Simulation summary

yttrium oxide nitrate (Pcca) by r²SCAN+rVV10 → mean Bader basin volume (Y) 12.4 Å³, mean Bader basin volume (N) 5.1 Å³, mean Bader basin volume (O) 12.7 Å³
Zr3SiN (Cmcm) by DFT-r2SCAN → mean Bader basin volume (Zr) 15.4 Å³, mean Bader basin volume (Si) 24.4 Å³, mean Bader basin volume (N) 12.6 Å³
Ba2AuTeSe5 (Cmc21) by r²SCAN+rVV10 → mean Bader basin volume (Ba) 26.3 Å³, mean Bader basin volume (Au) 26.4 Å³, mean Bader basin volume (Te) 23.8 Å³, mean Bader basin volume (Se) 31.2 Å³
Ag2SeF6 (C2/m) by DFT-r2SCAN → mean Bader basin volume (Ag) 19.0 Å³, mean Bader basin volume (Se) 9.6 Å³, mean Bader basin volume (F) 13.9 Å³